Computed values

With DFT-r2SCAN, we obtain for Ag5Cu2 (No. 139) a mean Bader basin volume (Cu) of 12.6 Å³ and a mean Bader basin volume (Ag) of 16.9 Å³.